When I substituting for S (site 2 of 4) in CdS (space group P63mc) (1 in 24) is calculated with SevenNet-0 (machine-learned potential), the substitution energy is 0.1 eV.
We ran MACE-MPA-0 (machine-learned potential) on the Cu$_\text{Co}$ defect in fluorite-type CoSi$_{2}$ (site fraction 1/8) and found that its substitution energy is 2.1 eV.
We ran r²SCAN on the Cd$_\text{In}$ defect in In (space group Im$\bar{3}$m, #229) (site fraction 1/32) (remark: doubtful) and found that its substitution energy is 0.0 eV.
When the W$_\text{Nb}$ defect in ZrNbC$_{2}$ (space group R$\bar{3}$m, #166) (site fraction 1/7) is calculated with rSCAN (remark: doubtful: it includes the strain energy of another functional's geometry), the substitution energy is 1.4 eV.
We ran r²SCAN on the Sb$_\text{Ge}$ defect (5-fold site) in LaIrGe$_{3}$ (space group I4mm, #107) (site fraction 1/15) and found that its substitution energy is 0.4 eV.
When the O$_\text{C}$ defect in Ti$_{2}$CN (space group R$\bar{3}$m, #166) (site fraction 1/7) is calculated with vdW-DF-cx (remark: doubtful: it includes the strain energy of another functional's geometry), the substitution energy is -4.0 eV.
We ran GGA-PBEsol on the Pb$_\text{Li}$ defect in KLiTe (space group P4/nmm, #129) (doped at 1 in 8, biaxially strained by +1.5% in the (001) plane) and found that its substitution energy is 3.1 eV.
We ran GGA-PBEsol on Ta substituting for Ti in TiSi (space group Cmmm) (1 in 16) and found that its substitution energy is 0.7 eV.
When the As$_\text{S}$ defect in ordered SnS$_{1.5}$Te$_{0.5}$ (space group R$\bar{3}$m, #166) (site fraction 1/12) is calculated with r²SCAN (remark: doubtful: it includes the strain energy of another functional's geometry), the substitution energy is 1.8 eV.
We ran SevenNet-0+D3(BJ) (machine-learned potential) on the Bi$_\text{Se}$ defect (site 2 of 4) in ordered CdS$_{0.5}$Se$_{0.5}$ (space group Pm, #6) (site fraction 1/8) and found that its substitution energy is 1.7 eV.
We ran r²SCAN on the C$_\text{N}$ defect (6-fold site) in LaTaN$_{2}$O (space group Fmmm, #69) (site fraction 1/12) (remark: doubtful: it includes the strain energy of another functional's geometry) and found that its substitution energy is 3.7 eV.
When the Si$_\text{Ga}$ defect in GaAs (space group P3m1, #156) (site fraction 1/18) is calculated with SevenNet-0 (machine-learned potential), the substitution energy is 0.6 eV.